DFT results

HSE06-D3(BJ)//r2SCAN+rVV10 run on amorphous Si3N4, surface groups: 4.3 NH2/nm² + 4.3 NH/nm², reaction [C2H3O2]* + Mo(PhEt)2 → [C2H3O2]Mo(PhEt)* + PhEt (Mo(PhEt)2 = bis(ethylbenzene)molybdenum) at a full inhibitor layer of acetic acid (bound by AcOH + NH2* → C2H3O2* + NH3; 4.3 per nm²), lateral cell area: 1.16 nm² (remark: not checked against measurements; from a constrained structure, not a true saddle; its edge-sharing tetrahedra may be unusually reactive; one patch of a glass that a learned potential made; the slab has a lower form; the top may be a constrained point on the way into the layer) finished: transition-state energy (relative to the separated reactants) = 1.65 eV
HISS run on 4H-SiC (space group P63mc), interstitial B, net spin 0 μB at charge +1 and 1 μB at charge 0, in a metastable form at charge +1 (remark: one charge is never the lowest (negative U); such values missed their lab check) finished: emission width at 0 K (electron capture at charge +1) = 0.40 eV, emission width at 0 K (hole capture at charge 0) = 0.47 eV
rev-vdW-DF2//r2SCAN+rVV10 run on clean Cu(111), reaction C4H4N* + H2O → pyrrole + OH* at a full inhibitor layer of pyrrole (bound by pyrrole → C4H4N* + ½ H2; 4.0 per nm²), lateral cell area: 1.48 nm² (remark: r2SCAN+rVV10 missed its lab check on layers' densities and losses) finished: transition-state energy (relative to the separated reactants) = -0.13 eV, reaction energy (from the separated reactants to the adsorbed products) = -0.33 eV, reaction energy (from the separated reactants to the separated products, with the surface annealed) = 0.42 eV
r²SCAN run on rutile GeO2 (space group P4_2/mnm), diffusion of interstitial Ga, path: the lowest for long-range travel along one line, charge +3 (remark: a rival form or path lies close; not checked against measurements) finished: migration volume (positive if pressure raises the barrier) = -0.5 Å³, slope of the migration barrier with tensile biaxial strain in the (001) plane = -81 meV/%, slope of the migration barrier with tensile strain under uniaxial stress along [100] = -21 meV/%